First-principles data

| Crystal | Case | Method | me* [m0] |
|---|---|---|---|
| Sb2AsPS8 | isolated sheet | PBEsol | 0.42 |